Calculated properties

We ran r2SCAN+rVV10 on amorphous Si50Sr30Ti20 oxide (remark: a learned potential made the glass) and found that its dens. is 3.312 g/cc, its Young's modulus is 65.383 GPa, its average cation coordination number is 5.077, its mean bond length ⟨d⟩ is 2.075 Å and its energy of formation ΔEf is -3.167 eV atom⁻¹.